{"compound": "Cs2Hg2GeI4", "space_group": "I4/mmm, #139", "method": "r2SCAN+rVV10", "volume [A^3/atom]": 38.5}
{"compound": "LaPd2Sn2", "space_group": "I4/mmm", "method": "r2SCAN meta-GGA", "shortest Pd–Sn distance [Å]": 2.65, "shortest La–Pd distance [Å]": 3.54}